Computed values

Crystal	Case	Functional	Remark	Result
monoclinic HfO$_{2}$	Ba$_\text{Hf}$–Ta$_\text{Hf}$ center, in its lowest form at each charge	r2SCAN	not checked against measurements	transition level above valence band (-1/-2) 4.23 eV; pressure coefficient of the transition level's height above the valence band (-1/-2) 9 meV/GPa; pressure coefficient of the transition level's depth below the conduction band (-1/-2) -3 meV/GPa
beta-Ga$_{2}$O$_{3}$	Os$_\text{Ga}$ center, on the Ga site with 6 O neighbours at a mean 2.00 Å, net spin 2 μB at charge +1 and 1 μB at charge 0	HISS	this method missed its lab check	transition level above valence band (+1/0) 3.95 eV; transition level below conduction band (+1/0) 1.44 eV
O interstitial in amorphous In-Ga-Zn-O (In:Ga:Zn = 3:1:1)	at a site where it rests at charge 0 as a peroxide ion, with O bonded to In at 2.23 Å, In at 2.26 Å, and O bonded to In at 2.08 Å, Ga at 2.14 Å	HSE06	a learned potential made the glass; not checked against measurements, and a related check on crystals missed; one site in one model; includes a lasting rearrangement of the glass	transition level above valence band (0/-2) 1.95 eV
wurtzite GaN	F$_\text{N}$–Mn$_\text{Ga}$ center, net spin 4 μB at charge 0 and 5 μB at charge -1	HISS	one charge is never the lowest (negative U); may be a broken-symmetry spin state; it has rearranged away from the named sites; this method missed its lab check	transition level above valence band (0/-1) 3.43 eV; transition level below conduction band (0/-1) 0.62 eV